Simulation summary

DFT-r2SCAN gives 2H-copper scandium oxide a calculated bandgap of 2.57 eV. In experiments on CuScO2 (phase not stated), the optical gap is 3.3 eV.
DFT-r2SCAN predicts that calcium pyrotantalate (Ca2Ta2O7) (P2_1) has a formation energy of -3.33 eV per atom.
r2SCAN+rVV10 gives Sr2PbO4 (Pbam) a net magnetic moment μ of 0.00 Bohr magnetons per atom.
r2SCAN+U predicts that CdCrO(AsO4) (C2/c) has a mass per unit volume of 5.58 g/cm^3 and an energy above the convex hull of competing phases of 34 meV per atom.